Computed values

## O at the Ir(111)/TaN(0001) coincidence interface with N-terminated WC-type TaN, most stable site, one solute atom per 1.02 nm², matched at 16:13 surface cells, rotated by 13.9°, TaN strained by 2.7% and 2.7%
r2SCAN meta-GGA results
remark: an idealized interface, with no sites tried inside the TaN
shortest O-Ta distance from the solute: 1.86 Å
QTAIM charge of the O solute: -0.97 e